Computed values

When interstitial H in a non-crystalline In-Ga-Zn mixed oxide (In:Ga:Zn = 1:1:2 by moles of metal) (162-atom sample no. 4, Fermi level at the conduction band minimum, against ½H2) is calculated with DFT (r2SCAN) (remark: a learned potential made the glass; the activation energy is too high, to judge by measurements), the E_f + Em (lowest formation energy, long-range migration barrier), q = +1 is -0.01 eV.
We ran DD-PBE0 on V_O defect in amorphous In-Ga oxide, In/Ga = 1/1 (180-atom sample no. 6, Fermi level at the conduction band minimum, against ½O2) (remark: a learned potential made the glass; not checked against measurements) and found that its E_f + Em (lowest formation energy, long-range migration barrier), q = +2 is 4.24 eV.